According to SevenNet-l3i5 (machine-learned potential), Ta5MoN6 [P-31m, #162] has an incompressibility of 350 GPa.
According to PBEsol, a sheet of Bi2Se3 has a mean in-plane stiffness (2D Young's modulus) of 25.39 N/m.
At the r²SCAN level, copper [Fm-3m, #225] shows an elastic stiffness c44 of 89.43 GPa. In experiments on it, the C44 is 75.3 GPa (fcc, single crystal, 298 K).
According to SevenNet-l3i5 (machine-learned potential), CdIn2HfO6 [P-6m2, #187] (remark: without LO-TO splitting) has a top zone-centre optical mode of 670 cm⁻¹.
At the SevenNet-0 (machine-learned potential) level, WCoSi4 [P4/mmm, #123] shows an atomic volume of 14.2 A^3/atom.
At the PW91 level, a sheet of In2TeSe (remark: without LO-TO splitting) shows a top zone-centre optical mode of 210 cm⁻¹.
At the PBEsol level, YSc2In2N5 [R-3m, #166] (ordered, space group R-3m, 25% unlike pairs) shows a ρ_calc of 6.434 g/cm³, an average nearest-neighbour interatomic distance of 2.292 angstrom, a lattice parameter a of 3.294 angstrom and a cell length c of 78.83 angstrom.
According to optB88-vdW, Pb3Sn2O7 [I4/mmm, #139] (pressure: 15 GPa) has an atomic volume of 13.8 A^3/atom.
According to LDA, PtSeTe [P3m1, #156] (pressure: 2 GPa) has an electronic DOS g(E_F) of 0.358 states/eV per atom and an average electron speed at the Fermi level of 5.271 10⁵ m/s.
According to optB88-vdW, WTaSe2Te2 [P3m1, #156] (remark: doubtful: it includes the strain energy of another functional's geometry) has a formation energy from the elements of -0.35 eV/atom.
At the GFN1-xTB (tight binding) level, SnGe [I-4m2] (remark: without LO-TO splitting) shows a top zone-centre optical mode of 181 cm⁻¹.
According to PBE+U, FeCoNb2O8 [Cm, #8] has a largest single-site spin moment (m_max) of 4.280 μB.
According to PBE, hexagonal dicobalt germanide [P6_3/mmc, #194] (pressure: 2 GPa) has an atomic volume of 11.4 A^3/atom.
According to GW (G0W0@LDA), carbon [Fd-3m, #227] has a calculated minimum direct band gap of 7.377 eV. As measured, it has a smallest direct gap of 7.3 eV (diamond, Γ25'v to Γ15c).
According to MACE-MPA-0 (machine-learned potential), ordered Mg0.25Zn0.75O [P3m1, #156] (-1% (11-20) biaxial strain) has an atomic volume of 12.2 A^3/atom.
At the r²SCAN level, MoWO6 [Amm2] (-1.6% biaxial strain in the (001) plane) (remark: doubtful: the result may have an error that comes from the set-up or the analysis) shows a CBM effective mass of 0.48 m₀.